Simulation summary

K2Li4SbAs in Pmm2, +2.25% biaxial strain in the (001) plane, other dimensions held by DD-r2SCANH => strong optical absorption onset E_onset at 10 μm⁻¹ 2.979 eV, R at 589 nm 20.22 %, 589 nm refractive index 2.633, imaginary refractive index (589 nm) 0.044, 193 nm refractive index 0.966, imaginary refractive index (193 nm) 1.774
Ag2AsOF5 in Imm2, -2% biaxial strain in the (001) plane by HSE => strong optical absorption onset E_onset at 10 μm⁻¹ 7.363 eV, R at 589 nm 3.409 %, 589 nm refractive index 1.453, imaginary refractive index (589 nm) 0.000, 193 nm refractive index 1.556, imaginary refractive index (193 nm) 0.071
LiNbO3-type ZnGeO3 by DD-RSH-CAM => strong optical absorption onset E_onset at 10 μm⁻¹ 6.061 eV, R at 589 nm 9.297 %, 589 nm refractive index 1.877, imaginary refractive index (589 nm) 0.000, 193 nm refractive index 2.166, imaginary refractive index (193 nm) 0.212
trigonal Zn2MgPbTe4 in P3m1 by HSE12 => strong optical absorption onset E_onset at 10 μm⁻¹ 2.380 eV, R at 589 nm 26.59 %, 589 nm refractive index 3.129, imaginary refractive index (589 nm) 0.007, 193 nm refractive index 1.754, imaginary refractive index (193 nm) 2.103
cubic Kr in Im-3m by rev-vdW-DF2 => strong optical absorption onset E_onset at 10 μm⁻¹ 7.657 eV, R at 589 nm 3.800 %, 589 nm refractive index 1.484, imaginary refractive index (589 nm) 0.000, 193 nm refractive index 1.657, imaginary refractive index (193 nm) 0.000 [experiment: Kr (solid, Fm-3m): refractive index 1.346 (at 546.1 nm, solid at the triple point)]
tetragonal MgTe in P42/mnm by GGA-PBEsol => strong optical absorption onset E_onset at 10 μm⁻¹ 3.304 eV, R at 589 nm 21.02 %, 589 nm refractive index 2.693, imaginary refractive index (589 nm) 0.000, 193 nm refractive index 1.410, imaginary refractive index (193 nm) 2.335
rhombohedral BiCaO3 in R-3 by HLE17 => strong optical absorption onset E_onset at 10 μm⁻¹ 1.437 eV, R at 589 nm 11.64 %, 589 nm refractive index 1.588, imaginary refractive index (589 nm) 0.701, 193 nm refractive index 1.872, imaginary refractive index (193 nm) 1.331
trigonal AlAsSiS in P3m1, biaxial ε∥ = -0.5%, (0001) plane by LAK => strong optical absorption onset E_onset at 10 μm⁻¹ 3.228 eV, R at 589 nm 23.51 %, 589 nm refractive index 2.883, imaginary refractive index (589 nm) 0.000, 193 nm refractive index 2.398, imaginary refractive index (193 nm) 1.855
orthorhombic ScCl3 in Pmmn by HSE06+D3 => strong optical absorption onset E_onset at 10 μm⁻¹ 4.818 eV, R at 589 nm 8.544 %, 589 nm refractive index 1.826, imaginary refractive index (589 nm) 0.000, 193 nm refractive index 1.991, imaginary refractive index (193 nm) 0.553
rhombohedral Sn2RbAgO3 in R-3m by GGA-PBEsol => strong optical absorption onset E_onset at 10 μm⁻¹ 1.941 eV, R at 589 nm 30.15 %, 589 nm refractive index 3.268, imaginary refractive index (589 nm) 0.706, 193 nm refractive index 1.706, imaginary refractive index (193 nm) 1.040
trigonal Zn3Mg3Se5Te in P3m1 by HSE => strong optical absorption onset E_onset at 10 μm⁻¹ 3.820 eV, R at 589 nm 17.65 %, 589 nm refractive index 2.449, imaginary refractive index (589 nm) 0.013, 193 nm refractive index 2.454, imaginary refractive index (193 nm) 1.823
HgZnSSe in P63mc by MGGAC => strong optical absorption onset E_onset at 10 μm⁻¹ 3.012 eV, R at 589 nm 20.47 %, 589 nm refractive index 2.625, imaginary refractive index (589 nm) 0.246, 193 nm refractive index 2.340, imaginary refractive index (193 nm) 1.887